[r2SCAN meta-GGA] W2N [I41/amd], free-standing 0.57 nm diameter [100] nanowire, 9 atoms per repeat, as W6N3: fraction of bulk bonds broken in the ideal cut (bond cutoff 2.53 Å) = 28 %, proportion of under-coordinated atoms in the unrelaxed, as-cut geometry = 78 %
[r²SCAN molecular dynamics] AlF3, struck F lattice atom, α-AlF3, CN 2 (Al), 176-atom box at 0 K, [-0.74 -0.26 1 0.58] recoil 97° from the nearest neighbour bond, impact parameter 0.1 Å on the F atom 2.9 Å away along the path (remark: not checked against measurements; from the kinematics of one head-on collision with a free atom): kinematic threshold energy E_th of incident H ions for any lasting lattice damage = 124 eV, kinematic threshold energy E_th of incident He ions for any lasting lattice damage = 41.2 eV, kinematic threshold energy E_th of incident B ions for any lasting lattice damage = 25.6 eV, kinematic threshold energy E_th of incident F ions for any lasting lattice damage = 23.7 eV, kinematic threshold energy E_th of incident Ar ions for any lasting lattice damage = 27.1 eV, kinematic threshold energy E_th of incident As ions for any lasting lattice damage = 36.7 eV
[r²SCAN+rVV10//rev-vdW-DF2] the reaction AlCl3* → AlCl2* + Cl* on Al-terminated RuAl(100) precovered with 11.2 CO per nm², 1.07 nm² cell (remark: the same calculation in rev-vdW-DF2 missed its lab check on clean surfaces' barriers; it may split as it lands; the saddle has no imaginary mode on a rigid slab; the layer rearranges into a higher form than its reference, and a lower one may exist): transition-state energy relative to the adsorbed reactant = 1.15 eV
[rev-vdW-DF2 on r²SCAN+rVV10 geometries] amorphous GeSe2 network, reaction Se-Se + HCl → Se-Cl + H-Se of one molecule with one Se-Se bond, at one 2.44 Å bond picked as typical, with the attacked Se bonded to 1 Ge and 1 Se, and the leaving Se to 1 Ge and 1 Se at an angle of 93° to the bond (remark: not checked against measurements; a learned potential made the glass): E(pre-reaction complex) − E(empty glass) − E(free molecule) = -0.48 eV
[HSE06-D3(BJ)//r²SCAN+rVV10] InF3(01-12) surface, reaction In* + 3 F* + 3 iPrOH(g) → In vacancy + In(OiPr)3(g) + 3 HF(g) at a top In atom (originally bonded to 6 F), surface unit cell of 1.17 nm² (remark: r2SCAN+rVV10 missed its lab check on which materials etch): energy of the overall reaction per atom removed = 5.60 eV
[r2SCAN meta-GGA] O-site N in amorphous Ga-Zn mixed oxide ([Ga]:[Zn] = 2:1), first coordination shell of the O site before defect formation: Ga 1.94 Å, Zn 1.97 Å, Zn 1.98 Å, Ga 2.13 Å (remark: a learned potential made the glass; not checked against measurements, and a related check on crystals missed; a single hole may be bound too weakly; one site in one model; includes a lasting rearrangement of the glass): correlation energy U = -0.36 eV
[HSE06 hybrid DFT] wurtzite GaN, Cd_Ga–Ca_Ga, charge -1, spin 1/2, about Cs symmetry, nucleus: Ga with 4 N at 1.90 to 1.94 Å, 1.9 Å from the atom with the most spin, mean of 2 alike (remark: the isotropic part lacks core polarization): ⁶⁹Ga A-tensor eigenvalue of least magnitude = -91.5 MHz, intermediate-magnitude principal value of the ⁶⁹Ga hyperfine tensor = -93.7 MHz, gallium-69 hyperfine parameter along the principal axis of strongest coupling = -96.1 MHz
[RPBE//rev-vdW-DF2] dissociation of adsorbed Si2H6 into 2 SiH3* on Si-terminated TaSi2(10-12) precovered with 7.9 CH3O nm⁻², 1.53 nm² surface supercell (remark: the surface itself rearranges; the layer rearranges into a lower form than its reference; an adsorbed state may be short-lived; it may split as it lands; the layer has a lower arrangement that the search missed; counts from the reactant's rearranged layer; the top may be too high, as its layer is in a higher form than the reactant's; the search may have missed a lower arrangement of the layer; may include a further rebuilding of the surface; the reactant is unbound in this method, so this means little): transition-state energy relative to the adsorbed reactant = 3.13 eV
[HISS] rutile TiO2, Tc_Ti, N↑ − N↓ equivalent to 2 μB at q = -1 and 3 μB at q = -2 (remark: a lower electronic state was found; depends on the cell's size; such values missed their lab check): Franck–Condon relaxation energy in charge state -1 after a vertical transition from charge state -2 = 1.10 eV, dimensionless Huang–Rhys coupling constant S for the defect relaxing in charge state -1 from its charge -2 geometry = 16, effective vibrational energy ħΩ of the charge -1 state along the -1/-2 configuration coordinate = 65 meV, effective vibrational energy ħΩ of the charge -2 state along the -1/-2 configuration coordinate = 61 meV
[ωB97X-D3(BJ)] gaseous CoCp(CO)(CNMe)⁺, doublet, cation of: carbonyl(cyclopentadienyl)(methyl isocyanide)cobalt: center-to-ligand d_min(Co–C) = 1.843 Å, longest Co–C distance from the central atom to a ligand = 2.141 Å, angle subtended at Co by two C atoms = 99 °, ∠(C–Co–Cp)_min = 127 °, ∠(C–Co–Cp)_max = 128 °
[r²SCAN ΔSCF on r²SCAN+rVV10 geometries] adsorbate-free β-Ga2O3(010), C atom (in C2H6Ga; bonded to 3 H and Ga; C-Ga 1.94 Å) of reacted GaMe3 (split into C2H6Ga (on O) and CH3 (on Ga)), adsorbed at a surface density of 0.73 × 10¹⁴ per cm² (remark: not checked against measurements; the surface is metastable, as it has a lower form; other products may be lower): C 1s BE shift relative to C coordinated to 3 H and one Ga in trimethylgallium (TMG) vapor = -0.25 eV, initial-state part of the C 1s binding-energy shift relative to C bonded to 3 H and Ga in gas-phase GaMe3 = 0.82 eV, final-state (screening) contribution to the C 1s core-level shift relative to C bonded to 3 H and Ga in gaseous GaMe3 = -1.07 eV
[HISS] O vacancy with 2 H atoms added near the interface between GeO2 and Ge(001), 0.4 angstroms inside the GeO2 (amorphous) from interface 1 (remark: one site in one model; one charge is only metastable; the same calculation in HSE06 missed its lab check): defect level (+1/0) above E_V of germanium = -0.46 eV
[HSE06 hybrid DFT] diamond cubic Si, N_i–Ge_Si, net magnetization 1 μB (q = 0), 0 μB (q = -1), metastable geometry for q = -1: (0/-1) CTL above the VBM = 1.04 eV, (0/-1) CTL below the CBM = 0.10 eV
[HISS] sapphire (Al2O3), V_O–Ge_Al, net magnetization 0 μB (q = +3), 1 μB (q = +2), metastable geometry for q = +3 (remark: one charge is never the lowest (negative U); the pair isn't bound at some charges): configuration-coordinate difference ΔQ between the q = +3 and q = +2 equilibrium geometries = 2.85 amu^½ Å, largest shift in atomic position between the relaxed +3 and +2 charge states = 0.28 Å
[RPBE ΔSCF on r²SCAN+rVV10 geometries] clean Co(0001), C atom (bonded to H and 2 C, and to Co of the surface; one of 2 alike) of intact adsorbed Mo(C6H6)2, adsorbed at a surface density of 1.19 × 10¹⁴ per cm² (remark: its lab check passed, but had no case like this; partly dissociated, with a bond stretched by over 18%): E_B(C 1s) (E_F = 0, calibrated to one experimental line) = 283.80 eV
[rev-vdW-DF2] formation of HCO* and OH* from HCOOH* on ruthenium (0001) precovered with PF3 at an areal density of 2.9 × 10¹⁴ cm⁻², 1.02 nm² surface supercell: stretched C-O bond length in the TS geometry (bond breaking) = 1.99 Å, absolute value of the transition-state imaginary frequency, frozen slab = 267 cm⁻¹, Bader charge on the adsorbate in the transition state (net) = -0.69 e, zero-point energy correction to the forward activation energy = -0.07 eV
[RPBE] Mo diffusion along the fcc Ir Σ3[1-10](111) STGB (remark: the same calculation in r2SCAN missed its lab check): E_segr vs the solute in its ground-state site in bulk Ir (<0 = bound) = -0.07 eV
[ωB97M-V/C-PCM//B3LYP-D4] breaking of the Zr-O bond by HF(aq) in zirconium silicate modeled as the cluster Zr(OSiH3)2(OH)-OSiH3, with 3 extra explicit water molecules and 1 M etchant, route where the new group first attaches to the metal (remark: this method missed its lab check; includes the metal's uptake of water; the metal may hold too few waters; forms with a further bridge, which can be much lower, were left out): relative Gibbs energy of the post-reaction complex (25 °C, separated reactants as zero) = -58.7 kJ/mol
[optB88-vdW//rev-vdW-DF2] an adlayer of atomic Br on Al-terminated D023-ZrAl3(110), 1.47 nm² cell (remark: not checked against measurements): average formation energy per adsorbate at a coverage of 0.7 nm⁻², relative to gas-phase Br2 = -2.40 eV, average formation energy per adsorbate at a coverage of 2.7 nm⁻², relative to gas-phase Br2 = -2.31 eV, average formation energy per adsorbate at a coverage of 4.1 nm⁻², relative to gas-phase Br2 = -2.21 eV, average formation energy per adsorbate at a coverage of 5.4 nm⁻², relative to gas-phase Br2 = -2.12 eV, average formation energy per adsorbate at a coverage of 6.8 nm⁻², relative to gas-phase Br2 = -2.04 eV, average formation energy per adsorbate at a coverage of 8.2 nm⁻², relative to gas-phase Br2 = -1.92 eV
[RPBE ΔSCF on r²SCAN+rVV10 geometries] clean Ta(110), surface Ta atom (bonded to 10 Ta, and to Si and Cl of the adsorbate; 0.1 Å above the adsorbate-free surface's top heavy atom; Ta-Ta 2.79 to 3.56 Å, Ta-adsorbate Si 2.50 Å, Ta-adsorbate Cl 2.54 Å) beside reacted SiHCl3 (split into ClSi (on Ta), H (on Ta) and 2 × Cl (on Ta)), adsorbed at a surface density of 0.81 × 10¹⁴ per cm² (remark: its lab check passed, but had no case like this; other products may be lower): E_B(Ta 4f7/2) (E_F = 0, calibrated to one experimental line) = 21.89 eV, ΔE_B(Ta 4f7/2) relative to the substrate line = 0.32 eV
[RPBE on r²SCAN geometries] Sb_Nb in a-Ni60Nb40, site-averaged (remark: the same calculation in r2SCAN missed its lab check; a learned potential made the glass; only 1 site gave a value; sites were chosen for an easy hop of the host's atom): vacancy-hop activation energy relative to Nb self-diffusion (migration barrier difference minus binding energy) = -0.37 eV
[RPBE] fcc Cu Σ5(310)[001] STGB (Zn on a host site at the boundary), 1 Zn atom per 0.20 nm² of GB, loaded normal to the GB at 0 K, lateral dimensions fixed, 40-site bicrystal, minimum width 3.6 Å, GB spacing 12 Å, strain relative to the clean bicrystal length, tension positive: tensile stress at 0% strain = -0.6 GPa, tensile stress at 3% strain = 3.5 GPa, tensile stress at 6% strain = 6.6 GPa, tensile stress at 9% strain = 9.4 GPa, tensile stress at 12% strain = 11.6 GPa, tensile stress at 15% strain = 12.6 GPa
[LAK ΔSCF on r²SCAN geometries] m-HfO2(010) sandwiched by Pt(111) electrodes, O atom (bonded to 4 Hf at 2.09 to 2.69 Å; 2.5 Å from the defect's centre; 4.3 Å into the monoclinic HfO2(010) from the electrode's outer plane) at interstitial F (1.9 Å into the monoclinic HfO2(010) from the electrode's outer plane) in a stack (remark: atoms' shifts narrowly missed their lab check; one small model of the interface): defect-induced shift in the O 1s binding energy of the same atom = -0.25 eV
[binary-encounter-Bethe (BEB) theory on G0W0 levels//ωB97X-D3(BJ)] gaseous TaHCl2, name: dichlorohydridotantalum (remark: not checked against measurements): 8 eV total electron ionisation (EI) cross-section = 0.00620 Å², 10 eV total electron ionisation (EI) cross-section = 0.355 Å², 12 eV total electron ionisation (EI) cross-section = 0.789 Å², 15 eV total electron ionisation (EI) cross-section = 2.58 Å², 20 eV total electron ionisation (EI) cross-section = 5.80 Å², 30 eV total electron ionisation (EI) cross-section = 9.61 Å²
[r²SCAN+rVV10] aniline adsorbed on Ge(110), with one H on each top Ge atom, molecular adsorption, coverage 0.74 nm⁻² (remark: not checked against measurements): binding energy to the surface (negative if bound) = -0.49 eV
[HSE06 on r²SCAN geometries] In-Zn-O in the amorphous phase (In:Zn at. ratio 1:2), O atom (bonded to 4 Zn; 2.94 Å from the defect) at an O vacancy (charge 0; the missing O was bonded to 2 In and 2 Zn; nearest metals In at 1.7 Å, Zn at 2.1 Å, Zn at 2.4 Å, In at 2.6 Å and Zn at 3.2 Å) (remark: such values missed their lab check; a learned potential made the glass; it may ionize in a larger cell): ¹⁷O QCC (C_Q) = 2.37 MHz
[PBEsol ΔSCF on r²SCAN+rVV10 geometries] clean Rh(111), surface Rh atom (bonded to 9 Rh, and to Si of the adsorbate; 0.1 Å above the adsorbate-free surface's top heavy atom) beside intact adsorbed SiH2, adsorbed at a surface density of 1.01 × 10¹⁴ per cm² (remark: its lab check passed, but had no case like this; partly dissociated, with a bond stretched by over 18%; at best metastable, as a reacted form is lower): E_B(Rh 3d5/2) (E_F = 0, calibrated to one experimental line) = 306.93 eV, ΔE_B(Rh 3d5/2) relative to the substrate line = -0.28 eV
[RPBE//rev-vdW-DF2] HN(CH3)2 adsorbed on the Al-terminated NiAl(100) surface (remark: the same calculation in rev-vdW-DF2 missed its lab check on binding energies): ΔG of adsorption at 200 °C and a pressure of 10 Pa, harmonic adsorbate model = 0.59 eV, ΔG of adsorption at 300 °C and a pressure of 10 Pa, harmonic adsorbate model = 0.85 eV, ΔG of adsorption at 400 °C and a pressure of 10 Pa, harmonic adsorbate model = 1.10 eV
[PBEsol ΔSCF on r²SCAN+rVV10 geometries] hydroxylated cubic bixbyite In2O3(111) (3.4 bridging OH/nm²), Cl atom (in Cl5Si2; bonded to Si; one of 4 alike) of the adsorbed product of the step O-H* + Si2Cl6 → O-Si(SiCl3)Cl2* + HCl (SiCl3 = trichlorosilyl), adsorbed at a surface density of 0.56 × 10¹⁴ per cm² (remark: not checked against measurements; the product may have lower forms): Cl 2p3/2 binding energy shift relative to Cl bonded to Si in gas-phase Si2Cl6 = -2.39 eV
[r²SCAN ΔSCF on r²SCAN+rVV10 geometries] a-InGaZnO4 with OH coverage of 6.9 nm⁻², surface Ga atom (bonded to 4 O, and to O of the adsorbate; 1.1 Å below the adsorbate-free surface's top heavy atom) beside the adsorbed product of the step O-MoF5* + H2O → O-MoF4(OH)* + HF (earlier: MoF6 binds at O-H and loses F as HF), adsorbed at a surface density of 0.86 × 10¹⁴ per cm² (remark: its lab check passed, but had no case like this; one small patch, and a learned potential made the glass; the surface is metastable, as it has a lower form; its calibration, in a metal, may not carry over; the product may have lower forms): Ga 2p3/2 binding energy (referenced to the vacuum level of the adsorbate-free surface, calibrated to one measured line) = 1122.24 eV
[PBEsol on HSE06 geometries] monoclinic ZrO2 [P21/c], La on Zr's site next to Nb on Zr's site, charge +1, spin 1/2, about C1 symmetry, nucleus: Zr with 7 O at 2.01 to 2.50 Å, 2.21 Å from the atom with the most spin (remark: a lower, rearranged state exists): quadrupole interaction constant eQV_zz/h for zirconium-91 = -53.5 MHz, N↑ − N↓ in the atom's Voronoi cell = -0.011 electrons
[HSE06 ΔSCF] SiO2 layer on the (001) surface of silicon, O atom (bonded to 2 Si at 1.59 to 1.65 Å with an angle of 168°; 3.1 Å from the defect's centre; 1.0 Å into the Si from the interface) at a Si dangling bond (backed by three Si, a model of the Pb1 centre) with added O (charge +1; 0.8 Å into the Si from the interface) in a stack (remark: atoms' shifts narrowly missed their lab check; one small model of the interface; the defect has rebonded away from its first site): defect-induced shift in the O 1s binding energy of the same atom = 0.63 eV